Calculated properties

formula & case & theory & remark & result \\
\hline
gas-phase protolysis MoO2(acac)2 + H2O2 → MoO2(acac)(OOH) + Hacac & Hacac: acetylacetone (enol), acac: acetylacetonate & ωB97M-V//ωB97X-D3(BJ) & this method missed its lab check on transition metals' reaction enthalpies & enthalpy change from reactants to products at 298 K 29.1 kJ mol⁻¹; Gibbs free energy of reaction at 100 °C and 1 bar 18.0 kJ mol⁻¹; Gibbs free energy of reaction at 200 °C and 1 bar 14.7 kJ mol⁻¹; Gibbs free energy of reaction at 300 °C and 1 bar 11.3 kJ mol⁻¹; Gibbs free energy of reaction at 400 °C and 1 bar 7.9 kJ mol⁻¹ \\
BBr$_{2}$OH + H$_{2}$O → BBr(OH)$_{2}$ + HBr (gas-phase protonolysis) & - & PBE0-D3(BJ)//ωB97X-D3(BJ) & - & enthalpy change from reactants to products at 298 K -60.2 kJ mol⁻¹ \\
metathesis reaction NbH$_{2}$F$_{3}$ + AlH$_{3}$ → NbH$_{3}$F$_{2}$ + AlH$_{2}$F in the gas phase & - & PBE0-D3(BJ)//ωB97X-D3(BJ) & not checked against measurements & enthalpy change from reactants to products at 298 K -60.8 kJ mol⁻¹ \\
metathesis reaction GeCl$_{2}$(CH$_{3}$)$_{2}$ + Al(CH$_{3}$)$_{3}$ → GeCl(CH$_{3}$)$_{3}$ + Al(CH$_{3}$)$_{2}$Cl in the gas phase & - & CCSD(T)//ωB97X-D3(BJ) & not checked against measurements & enthalpy change from reactants to products at 298 K -88.4 kJ mol⁻¹ \\